Computed values

YPd₅As(001) surface in P4/mmm; r²SCAN; work function: 5.16 eV
TiGeO₃ in R3̄; r²SCAN's bands fitted to HSE06's (with spin-orbit coupling); band gap of the bands used, in HSE06 with spin-orbit coupling: 1.93 eV